* AlN, yttrium–nitrogen defect pair (Y(Al)–N(i)), charge +2, spin 1/2, about C1 symmetry, nucleus: Al with 5 N at 1.86 to 2.14 Å and 2 Al at 2.61 to 2.62 Å, 1.88 Å from the atom with the most spin: DD-PBE0 on HSE06 geometries (remark: the isotropic part lacks core polarization) isotropic ²⁷Al hyperfine coupling a 3.19 MHz, axial ²⁷Al hyperfine coupling b (A∥ = a + 2b) 3.97 MHz